Task: estimate the DFT-PBEsol result for a neutral Ge-on-Si antisite (4-fold site) in La2Ni4GeSi3 (P-4m2) (30-atom cell).
Answer: average DOS within approximately ±0.4 eV of the Fermi level 0.643 states/eV per atom